Calculated properties

| crystal | symmetry | case | method | result |
|---|---|---|---|---|
| rock-salt niobium nitride | - | - | SCAN | mean carrier speed at the Fermi energy 9.147 10⁵ m/s |
| tetragonal nickel selenide | #131 | +1.5% uniaxial strain along [001] | DFT-LDA | mean carrier speed at the Fermi energy 1.936 10⁵ m/s |
| cubic PtAg$_3$ | #221 | +2.25% biaxial strain in the (001) plane | r2SCAN meta-GGA | mean carrier speed at the Fermi energy 9.653 10⁵ m/s; ΔE vs. the undeformed cell 3.884 meV atom⁻¹; avg. in-plane stress (+ = tension) 1.895 GPa |
| rhombohedral AgNi | #166 | - | DFT (PBEsol) | mean carrier speed at the Fermi energy 3.141 10⁵ m/s; polycrystalline shear modulus in the Voigt-Reuss-Hill approximation 60.53 GPa; VRH Young's modulus 161.4 GPa; C11 266.9 GPa; C12 123.2 GPa; C13 101.7 GPa |